Computed values

With rev-vdW-DF2, we obtain for Pd substituting for one Ti atom 4.5 Å beneath the Si-terminated (021) surface of C49-TiSi₂ (axes a < c < b) (remark: the real surface would probably be partly covered by its own adatoms) a Pd height above the topmost atoms of the clean surface of -3.86 angstrom, a distance of Pd from the ideal lattice position of 0.61 angstrom, a closest palladium–silicon contact distance of 2.44 angstrom, a net Bader charge of Pd of -0.71 e and a maximum relaxation distance of any host atom of 0.35 angstrom. Calculations on Mn on Ga's site next to interstitial H in wurtzite GaN (P63mc) (net spin 3 μB at charge +2 and 4 μB at charge +1) with r²SCAN (remark: the pair isn't bound at some charges; from an extrapolated curve; such values missed their lab check) yield a relaxation energy in charge state +2, from the equilibrium geometry of charge state +1 of 0.54 eV and a HR factor, q = +2, starting at the q = +1 geometry of 12. With r²SCAN, we obtain for an O atom (bonded to 4 Zn; 3.54 Å from the defect) at interstitial H (charge -1; as a hydroxyl; nearest metals Zn at 2.5 Å, Zn at 2.5 Å, Zn at 2.6 Å, Zn at 2.6 Å and Zn at 2.9 Å) in amorphous Ga-Zn oxide (Ga:Zn = 1:5) (remark: not checked against measurements; a learned potential made the glass; it may ionize in a larger cell; metals trap two of the electrons, and in HSE06 such forms are almost never as stable as charge +1; includes a lasting rearrangement of the glass; without the cell's charged background, about 0.2 eV higher per unit of positive charge; with the core hole its sign may differ) an O 1s binding energy shift without final-state effects, relative to the O average in the defect-free film of -0.22 eV and an initial-state O 1s core-level binding energy shift relative to the same atom in the defect-free structure of -0.34 eV. With GGA-PBEsol, we obtain for Mg segregated to the coincidence interface between Ru(0001) and N-terminated TaN(0001) in the WC structure (1.01 nm² of interface per solute atom, surface cell ratio 16:13, relative rotation 13.9°, residual TaN strain 2.2% / 2.2%) (remark: not checked against measurements; an idealized interface, with no sites tried inside the TaN) an E_seg at the most favorable segregation site, relative to a substitutional site in bulk Ru (negative if bound) of -2.23 eV. With HSE, we obtain for the Ni interstitial (Niᵢ) in ZrSiO₄ (I4₁/amd, tetragonal) (chemical potentials referenced to the elemental phases) (remark: a lower state may be missing; a hybrid suits this metal reservoir poorly; not checked against measurements) an energy of formation for net charge -2 with the electron chemical potential at the VBM of 15.81 eV. Calculations on the C–Ta complex (C_O–Ta_Hf) in m-HfO₂ (q = 0, S = 1/2, 4-fold coordinated O site with a mean Hf–O distance of 2.20 Å, approximate C1 symmetry) with HSE (remark: this charge is never the stable one) yield a total spin population on the C atoms of 0.69 electrons, a total spin population on the Hf atoms of 0.11 electrons, a total spin population on the O atoms of 0.21 electrons and a total spin population on the Ta atoms of -0.01 electrons. Calculations on an O atom (neighbours In at 2.00 Å (which has 5 O), In at 2.07 Å (6 O), In at 2.09 Å (5 O)) in amorphous InGaZnO4 of low density (4.75 g/cm³) (defect-free, quenched sample 5, 1 eV broadening, energy scale calibrated to ZnO's measured peak) with r²SCAN with a full core hole (remark: such values missed their lab check; a learned potential made the glass) yield an O K-edge absorption onset at a cross section of 0.25 Mb of 531.63 eV, an O K-edge absorption centroid position in the 528–548 eV window of 538.53 eV, an oxygen K-edge absorption peak energy (1st of 3 peaks) of 533.1 eV, an O K-edge photoabsorption peak location (no. 2 of 3) of 536.9 eV and a hν at O K-edge XAS peak 3 of 3 of 540.2 eV. With r²SCAN ΔSCF on r²SCAN+rVV10 geometries, we obtain for a surface Al atom (bonded to 4 Al, and to C of the adsorbate; 0.4 Å above the adsorbate-free surface's top heavy atom; one of 2 alike) beside the adsorbed product of the step Et* → CH2=CH2* + H* (earlier: Et is adsorbed alone) on bare Al(111) (coverage 0.91 per nm²) (remark: its lab check passed, but had no case like this; the product may have lower forms) a BE(Al 2p3/2) relative to the Fermi edge with single-line experimental calibration of 72.61 eV, an Al 2p3/2 BE shift from the substrate signal of -0.04 eV, an initial-state part of BE(Al 2p3/2) − BE(substrate Al 2p3/2) of -0.20 eV and a final-state (screening) contribution to the Al 2p3/2 binding energy shift from the substrate line of 0.16 eV. With GGA-PBEsol, we obtain for polar orthorhombic ZrO₂ (space group 29) with cation-site Er at 6.25% and compensating O vacancies on 1.56% of the O sublattice ((001) film, -2% biaxial strain, one Zr₃₀Er₂O₆₃ SQS, lowest-barrier unconstrained switching path found, 32 f.u.) (remark: not checked against measurements) a ferroelectric switching energy barrier of 23.2 meV per formula unit. Calculations on the third transition state (TS3) in the aqueous cleavage of the Si-Si bond of SiH(SiH₃)₂-SiH₃, a cluster model of silicon, by OH⁻ (2 further explicit waters, etchant at 1 mol/L, associative path; at this point: H transfer) with ωB97M-V/SMD//B3LYP-D4 yield an IAO charge on the central Si atom of 0.69 e and an IAO partial charge of the leaving silicon atom of -0.03 e. With RPBE//r²SCAN+rVV10, we obtain for the reaction Zr(Me2amd)3* + F* → Zr vacancy + ZrF(Me2amd)3(g) (Me2amd = N,N'-dimethylacetamidinate) at a top Zr atom (originally bonded to 6 F; already out on the surface, 6.4 Å from its lattice site) on F-covered monoclinic ZrO₂(-111), 18.0 F atoms/nm² (after surface restructuring, in a cell of 1.33 nm²) (remark: not checked against measurements; the surface has many rebuilt forms, and lower ones may exist; the surface is metastable, as it has a lower form) an energy required for desorption of the etch product of -0.13 eV. With optB88-vdW//rev-vdW-DF2, we obtain for the reaction Ir(EtCp)(chd)* → Ir(cyclo[CH2CHCHCHCHCH])(EtCp)* + H* on Ir(211) precovered with 7.7 O per nm² (1.82 nm² cell, chd: 1,3-cyclohexadiene) (remark: the same calculation in rev-vdW-DF2 missed its lab check on clean surfaces' barriers; a lower path may have been missed) a TS energy vs. gas-phase reactant of -1.78 eV.